At the PBEsol ΔSCF on HSE06 geometries level, an O atom (bonded to 2 Si at 1.64 to 1.65 Å and 1 Hf at 2.48 Å; 1.7 Å from the defect's centre; 0.7 Å into the amorphous SiO2 from the interface) at an O vacancy (charge +2; 0.2 Å into the monoclinic HfO2 from the interface) in a stack of monoclinic HfO2(001)/amorphous SiO2 stack (remark: atoms' shifts narrowly missed their lab check; one small model of the interface; includes a wider rearrangement of the stack; atoms move off their sites; the defect has rebonded away from its first site; not converged with the cell's size; includes this model's interface dipole) shows a core-level O 1s binding-energy shift (relative to the mean line inside the monoclinic HfO2 without the defect) of 2.18 eV, an initial-state part of the O 1s shift (relative to the mean line inside the monoclinic HfO2 without the defect) of 1.05 eV and a final-state (screening) part of the O 1s shift (relative to the mean line inside the monoclinic HfO2 without the defect) of 1.13 eV.
At the LAK ΔSCF on r2SCAN geometries level, an O atom (of a hydroxyl; neighbours Ga at 1.88 Å (which has 4 O), Zn at 1.97 Å (4 O), Zn at 2.39 Å (5 O); H at 0.981 Å; 0.98 Å from the defect) at interstitial H (charge +1; as a hydroxyl; nearest metals Ga at 2.3 Å, Zn at 2.4 Å, Zn at 2.7 Å, Zn at 2.7 Å and Ga at 3.2 Å) in amorphous multicomponent oxide with In, Ga and Zn cations in a mole ratio of 1:3:2 (remark: a learned potential made the glass; without the cell's charged background, about 0.2 eV higher per unit of positive charge) shows a core-level O 1s binding-energy shift (relative to its element's mean in the defect-free film) of 2.19 eV.
According to HSE06 ΔSCF on r2SCAN geometries, an O atom (neighbours Ga at 1.82 Å (which has 4 O), Ga at 1.89 Å (3 O), In at 2.06 Å (5 O); 3.01 Å from the defect) at an O vacancy (charge 0; the missing O was bonded to 2 In, 1 Ga and 1 Zn; nearest metals Ga at 1.4 Å, Zn at 1.6 Å, In at 2.5 Å, In at 2.9 Å and Ga at 3.1 Å) in low-density amorphous InGaZnO4 (5.53 g/cm³) (remark: not checked against measurements; a learned potential made the glass) has a core-level O 1s binding-energy shift (relative to its element's mean in the defect-free film) of 0.55 eV.
At the r2SCAN ΔSCF on r2SCAN+rVV10 geometries level, an O atom (bonded to Mo, and to Mo of the surface) of intact adsorbed MoO2Cl2 on bare (110)-oriented molybdenum surface (coverage 0.89 per nm²) (remark: not checked against measurements; partly dissociated, with a bond stretched by over 18%; at best metastable, as a reacted form is lower) shows a core-level O 1s binding-energy shift (relative to O bonded to Mo in gaseous MoO2Cl2, after adding the adsorbate-free surface's work function) of -3.92 eV, an initial-state part of the O 1s shift (relative to O bonded to Mo in gaseous MoO2Cl2, after adding the adsorbate-free surface's work function) of -0.83 eV and a final-state (screening) part of the O 1s shift (relative to O bonded to Mo in gaseous MoO2Cl2, after adding the adsorbate-free surface's work function) of -3.09 eV.